According to DFT-HSE06, monoclinic Cd₂HgIn₃S₃Sb₃ (Cm) (remark: doubtful: the gap is so narrow that the bands may be inverted) has an electron band mass of 0.06 m₀. At the DFT-r2SCAN level, Li2Na2ZrS3Se (P1) shows an electron band mass of 0.92 m₀. At the rMS-RPBEl level, BaPbTe2 (R-3m) shows an electron band mass of 0.23 m₀. At the DFT-PBEsol level, MgAl2HfO6 (R3) shows an electron band mass of 0.62 m₀. According to DFT-HSE06, Co2WSi3 (P-4m2) has an electron band mass of 0.36 m₀. According to DFT (LDA), trigonal Mg₃Pb₃Se₅Te (P3m1) has an electron band mass of 0.58 m₀. At the rVV10 level, rhombohedral ordered Ba₀.₅Sr₀.₅S₀.₅Te₀.₅ (R3m) shows an electron band mass of 0.40 m₀. At the DFT-r2SCAN level, trigonal ordered Mg₀.₃₇₅Cd₀.₁₂₅Zn₀.₅S (P3m1) shows an electron band mass of 0.23 m₀. At the r2SCAN-L level, tetragonal O₄PtSn (I4₁md) shows an electron band mass of 0.46 m₀. At the DFT-r2SCAN level, monoclinic In₅O₉Y (Cm) shows an electron band mass of 0.23 m₀. At the DFT-r2SCAN level, monoclinic Cl₆Cu₃K₂Rb (C2/m) shows an electron band mass of 0.64 m₀. At the LAK level, Cs2Mg2PAs (P4mm) shows an electron band mass of 0.49 m₀. At the DFT-r2SCAN level, tetragonal F₄NaSc (P4/mmm) shows an electron band mass of 3.11 m₀. At the r2SCAN+D3(BJ) level, Hf3Se3S2Te (P1) (remark: doubtful) shows an electron band mass of 0.50 m₀. At the r2SCAN+SOC level, tetragonal CuHg₂S₄Sb (I4̄2m) shows an electron band mass of 0.46 m₀. According to r2SCAN+D3(BJ)-ATM, orthorhombic InS₃Sb (Cmc2₁) has an electron band mass of 0.37 m₀.